## Zr2TiIr3 [Immm]
r²SCAN results
modulus of rigidity (G): 84.3 GPa
Young modulus: 223 GPa
ν: 0.32
density: 13 g cm⁻³
B: 209 GPa
universal anisotropy: 0.41